Computed values

According to r2SCAN+rVV10, one Xe atom on free-standing monolayer h-BN with a six-atom hole (one ring) whose 6 rim atoms each carry one H (at the equilibrium physisorption geometry) has a M_tot (spin) of 0.00 Bohr magnetons. At the hybrid DFT (HSE06) level, V_O defect in the interface region of SiO2 on Si(110) (d = 5.5 Å from interface 2 into a-SiO2, local coordination 2 × Si) (remark: one site in one model) shows a total spin magnetisation in charge state +2 of 0.00 Bohr magnetons and a minimum silicon–silicon separation across the vacancy in the +2 charge state of 5.02 angstrom. At the hybrid DFT (HSE06) level, H_i near the a-SiO2/a-InGaZnO4 interface (0.9 Å from interface 1 in a-InGaZnO4, bonded to 1 O for q = +1 and to 2 Ga for q = -1) (remark: one site in one model) shows a total spin magnetisation in charge state 0 of 1 Bohr magnetons, a q_IAO(H), charge state 0 of 0.01 e and a maximum on-site spin moment from Hirshfeld partitioning, on H, charge state 0 of 0.46 Bohr magnetons. According to RPBE-D3(0) on r2SCAN+rVV10 geometries, a single Se atom on freestanding 1L h-BN with one V_B defect (at its landing spot on the sheet) has a M_tot (spin) of 1 Bohr magnetons.